Simulation summary

[r2SCAN+rVV10] Cr2RhN (R3m, No. 160), (11-20) slab, 6.7 Å slab: surface formation energy = 2.2 J m⁻²
[HISS] CaCO3 (calcium carbonate) (P-1, No. 2), (001) slab, 6.2 Å slab (remark: doubtful: it includes the strain energy of another functional's geometry): surface formation energy = 0.4 J m⁻² [lab value: CaCO3 (R-3c): surface energy 0.23 J/m² (single crystal, 298 K)]
[MACE-MPA-0 (machine-learned potential)] Sc3Zn7Ga2 (C2/m, No. 12), (100) slab, 4.2 Å slab: surface formation energy = 1.0 J m⁻²
[HSEsol] Fe4Co (Fmmm, No. 69), (010) slab, 7.9 Å slab (remark: doubtful: it includes the strain energy of another functional's geometry): surface formation energy = 2.6 J m⁻²
[DFT (PBEsol)] InAuCuBi (P3m1, No. 156), (11-20) slab, 4.3 Å slab: surface formation energy = 0.8 J m⁻²
[DFT (PBEsol)] CaPtAs (P-6m2, No. 187), (11-20) slab, 8.4 Å slab: surface formation energy = 1.1 J m⁻²
[DFT (PBEsol)] YInSn (P3m1), (11-20) surface, 4.6 Å film: surface formation energy = 0.8 J m⁻²
[r2SCAN+rVV10] Fe2Al (I4/mmm, No. 139), (100) slab, 7.2 Å slab (remark: doubtful: it includes the strain energy of another functional's geometry): surface formation energy = 2.5 J m⁻²